Computed values

1. gaseous AlCl2(NCO), name: dichloro(isocyanato)aluminium: ωB97M-V//ωB97X-D3(BJ) change in the cation's energy on relaxing from the neutral's geometry -0.38 eV
2. gaseous AuMe(C2H4), name: (ethylene)(methyl)gold: ωB97M-V//ωB97X-D3(BJ) change in the cation's energy on relaxing from the neutral's geometry -0.17 eV
3. gaseous FeI(CO)2, name: dicarbonyliodoiron: ωB97M-V//ωB97X-D3(BJ) change in the cation's energy on relaxing from the neutral's geometry -0.44 eV
4. gaseous NBr2, name: nitrogen dibromide: ωB97M-V//ωB97X-D3(BJ) change in the cation's energy on relaxing from the neutral's geometry -0.21 eV, change in the anion's energy on relaxing from the neutral's geometry (the anion is in loosely held pieces) -0.43 eV
5. gaseous InCl2(NMe2), name: dichloro(dimethylamido)indium: ωB97M-V//ωB97X-D3(BJ) change in the cation's energy on relaxing from the neutral's geometry -0.48 eV, change in the anion's energy on relaxing from the neutral's geometry -1.42 eV
6. gaseous In(OEt)3, name: triethoxoindium: ωB97M-V//ωB97X-D3(BJ) change in the cation's energy on relaxing from the neutral's geometry -0.92 eV
7. gaseous GaMe2(CF3), name: dimethyl(trifluoromethyl)gallium: ωB97M-V//ωB97X-D3(BJ) change in the cation's energy on relaxing from the neutral's geometry -1.38 eV
8. gaseous AsBr3, name: arsenic tribromide: ωB97M-V//ωB97X-D3(BJ) change in the cation's energy on relaxing from the neutral's geometry -0.37 eV, change in the anion's energy on relaxing from the neutral's geometry -1.34 eV
9. gaseous SiCl2(OH)2, name: dichlorodihydroxysilane: ωB97M-V//ωB97X-D3(BJ) change in the cation's energy on relaxing from the neutral's geometry -0.69 eV
10. gaseous PPhCl2, name: dichloro(phenyl)phosphine: ωB97M-V//ωB97X-D3(BJ) change in the cation's energy on relaxing from the neutral's geometry -0.84 eV, change in the anion's energy on relaxing from the neutral's geometry -0.96 eV
11. gaseous TeOF, name: fluorooxotellurium: ωB97M-V//ωB97X-D3(BJ) change in the cation's energy on relaxing from the neutral's geometry -0.11 eV, change in the anion's energy on relaxing from the neutral's geometry -0.17 eV
12. gaseous PO(OH)2, name: dihydroxooxophosphorus: ωB97M-V//ωB97X-D3(BJ) change in the cation's energy on relaxing from the neutral's geometry -1.49 eV, change in the anion's energy on relaxing from the neutral's geometry -1.03 eV
13. gaseous MgH(OMe), name: hydrido(methoxo)magnesium: ωB97M-V//ωB97X-D3(BJ) change in the cation's energy on relaxing from the neutral's geometry -0.40 eV
14. gaseous Ir(allyl)(CO)2, name: (allyl)dicarbonyliridium: ωB97M-V//ωB97X-D3(BJ) change in the cation's energy on relaxing from the neutral's geometry -0.20 eV, change in the anion's energy on relaxing from the neutral's geometry -0.21 eV
15. gaseous Al(CH2Ph)Cl2, name: (benzyl)dichloroaluminium: ωB97M-V//ωB97X-D3(BJ) change in the cation's energy on relaxing from the neutral's geometry -0.40 eV
16. gaseous Mo(EtCp)(CO)(NO), name: carbonyl(ethylcyclopentadienyl)(nitrosyl)molybdenum: ωB97M-V//ωB97X-D3(BJ) change in the cation's energy on relaxing from the neutral's geometry -0.42 eV, change in the anion's energy on relaxing from the neutral's geometry -0.29 eV
17. gaseous LuOCl, name: chlorooxolutetium: ωB97M-V//ωB97X-D3(BJ) change in the cation's energy on relaxing from the neutral's geometry -0.51 eV, change in the anion's energy on relaxing from the neutral's geometry -0.11 eV
18. gaseous Ru(CO)3(thf), name: tricarbonyl(tetrahydrofuran)ruthenium: ωB97M-V//ωB97X-D3(BJ) change in the cation's energy on relaxing from the neutral's geometry -1.01 eV, change in the anion's energy on relaxing from the neutral's geometry -0.38 eV
19. gaseous SOBr2, name: thionyl bromide: ωB97M-V//ωB97X-D3(BJ) change in the cation's energy on relaxing from the neutral's geometry -0.32 eV, change in the anion's energy on relaxing from the neutral's geometry -1.51 eV
20. gaseous ZrCl4, name: zirconium tetrachloride: ωB97M-V//ωB97X-D3(BJ) change in the cation's energy on relaxing from the neutral's geometry -0.71 eV, change in the anion's energy on relaxing from the neutral's geometry -0.57 eV
21. gaseous CoF(CO)3, name: tricarbonylfluorocobalt: ωB97M-V//ωB97X-D3(BJ) (remark: a ground state's spin is unsure) change in the cation's energy on relaxing from the neutral's geometry -0.71 eV
22. gaseous MoBr4, name: molybdenum tetrabromide: ωB97M-V//ωB97X-D3(BJ) change in the cation's energy on relaxing from the neutral's geometry -0.14 eV, change in the anion's energy on relaxing from the neutral's geometry -0.71 eV
23. gaseous Y(tBu)Cl2, name: (tert-butyl)dichloroyttrium: ωB97M-V//ωB97X-D3(BJ) change in the cation's energy on relaxing from the neutral's geometry -0.77 eV, change in the anion's energy on relaxing from the neutral's geometry -0.36 eV
24. gaseous BCl2(OH2), name: aquadichloroboron: ωB97M-V//ωB97X-D3(BJ) change in the cation's energy on relaxing from the neutral's geometry -1.70 eV
25. gaseous Ir(iPr-amd), name: (N,N'-diisopropylacetamidinato)iridium: ωB97M-V//ωB97X-D3(BJ) change in the cation's energy on relaxing from the neutral's geometry -0.17 eV
26. gaseous FeI2(CO)2, name: dicarbonyldiiodoiron: ωB97M-V//ωB97X-D3(BJ) (remark: a ground state's spin is unsure; spin-contaminated) change in the cation's energy on relaxing from the neutral's geometry (the cation is rearranged) -0.30 eV
27. gaseous InMe2(OSiMe3), name: dimethyl(trimethylsiloxo)indium: ωB97M-V//ωB97X-D3(BJ) change in the cation's energy on relaxing from the neutral's geometry -0.69 eV
28. gaseous AsCl2(SH), name: dichloro(sulfanyl)arsine: ωB97M-V//ωB97X-D3(BJ) change in the cation's energy on relaxing from the neutral's geometry -0.32 eV
29. gaseous Co(OH)2, name: dihydroxocobalt: ωB97M-V//ωB97X-D3(BJ) change in the cation's energy on relaxing from the neutral's geometry -0.35 eV, change in the anion's energy on relaxing from the neutral's geometry -0.23 eV
30. gaseous Hf(OMe)4(NHMe2), name: (dimethylamine)tetramethoxohafnium: ωB97M-V//ωB97X-D3(BJ) (remark: DFT may falsely share the charge between the ion's pieces) change in the cation's energy on relaxing from the neutral's geometry (the cation is in loosely held pieces) -1.30 eV
31. gaseous SiH2(SMe), name: dihydrido(methanethiolato)silicon: ωB97M-V//ωB97X-D3(BJ) change in the cation's energy on relaxing from the neutral's geometry -0.91 eV, change in the anion's energy on relaxing from the neutral's geometry -0.72 eV
32. gaseous WOCl4(OH2), name: aquatetrachlorooxotungsten: ωB97M-V//ωB97X-D3(BJ) change in the cation's energy on relaxing from the neutral's geometry -0.96 eV, change in the anion's energy on relaxing from the neutral's geometry -0.33 eV